Calculations on interstitial S in Ni2Al3 (P-3m1) (most stable site, S takes a site of Ni and pushes that atom out, S next to 7 Al, host Ni displaced off the lattice sites, S taken from H2S with release of H2) with DFT (r2SCAN) (remark: not checked against measurements; the lowest interstitial has a host atom off its site, which may take a high barrier to reach; in the undisturbed crystal it would dissolve less, bind to vacancies more strongly and perhaps move faster) yield a solution energy without ZPE correction of 1.56 eV and a solution energy E_sol including zero-point energy of 1.47 eV.
Calculations on the gas-phase dissociative electron attachment e⁻ + Te(OH)(OtBu) → Te(OtBu)⁻ + OH with B2GP-PLYP-D3(BJ)//ωB97X-D3(BJ) (remark: not checked against measurements) yield a thermodynamic threshold (T = 0 K) of 1.05 eV.
With rev-vdW-DF2, we obtain for SiHCl₃/Si-terminated Mo₃Si(110) with an O precoverage of 16.3 nm⁻² (1.35 nm² cell) (remark: this method missed its lab check on clean surfaces; the surface itself rearranges; the layer rearranges into a lower form than its reference; the search may have missed a lower arrangement of the layer; may include a further rebuilding of the surface; it binds differently on the clean surface) a change in adsorption energy relative to the clean surface (positive = weaker binding) of 0.09 eV.
With ωB97X-D3(BJ), we obtain for the gas-phase adduct of Ga(OH)F₂ with H₂O preceding protonolysis to Ga(OH)₂F and HF (singlet) an entropy with respect to the infinitely separated reactants (298 K, 1 bar) of -131.8 J/(mol K) and a sum of Hirshfeld charges on the atoms of the first reactant of -0.27 e.